At the DFT-LDA level, Sb/Li-substituted TiO2 with the α-PbO2 crystal structure (3 Ti-site Sb and 1 Ti-site Li per 16 f.u.) (lowest arrangement found, stress-free) (remark: the same calculation in r2SCAN+rVV10 missed its lab check; the rutile cell can't hold a distortion that may lower it; these methods wrongly put other TiO2 phases below rutile; the α-PbO2-type cell's phonons weren't tested) shows a ΔE_tot w.r.t. the rutile-type phase of -2.6 meV per formula unit.